Simulation summary

Crystal & Space group & Method & ε_∞ (isotropic average) & Polarization-averaged long-wavelength refractive index \\
\hline
monoclinic Sn2Nb2O7 & C2/m & DFT (PBEsol) & 6.739 & 2.596 \\